First-principles data

1. AgCdCsTe₂ (space group Pnma), (100) face: r²SCAN+rVV10 surface energy 0.36 J/m2
2. Sr6GeN2Se (space group Pmn21), (102) surface: r2SCAN meta-GGA (remark: may be polar) surface energy 0.73 J/m2